Calculated properties

With r2SCAN+rVV10, we obtain for the (110) surface of La3Se4 (I-43d) (ending in Se over La) a work function of 3.08 eV.